amorphous SiO2 with 4.1 OH/nm², reaction O-H* + Ru(tmm)(CO)3 → O-Ru(CO)3(tmm·H)* (Ru(tmm)(CO)3 = tricarbonyl(trimethylenemethane)ruthenium) at a full inhibitor layer of methanesulfonic acid (bound by MeSO3H + OH* → CH3SO3* + H2O; 3.4 per nm²), less one molecule per cell,, supercell area 1.45 nm², p_gas = 10 Pa by transition-state theory on ωB97M-V//r2SCAN+rVV10 (remark: not checked against measurements; from a constrained structure, not a true saddle; one patch of a glass that a learned potential made; the slab has a lower form; with estimated vibrations) -> Arrhenius E_a of the reaction from the adsorbed state at 250 °C 1.46 eV, log k (base 10, k in s⁻¹) for the surface reaction from the adsorbed state at 250 °C -2.1, log10 of the reverse rate constant in s⁻¹ at 250 °C 4.3, log10 of the one-way (forward) rate per site in s⁻¹ at 250 °C, with no reverse reaction -8.3